According to PBEsol with the coupling to phonons, Li₃Sc₃Ge₂As (P6̄2m, hexagonal) has an electronic specific heat coefficient γ of 31.89 mJ/(mol K²).

According to PBEsol with the coupling to phonons, Lu₃ScPb₂Te₂ (R3m, rhombohedral) has an electronic specific heat coefficient γ of 5.31 mJ/(mol K²).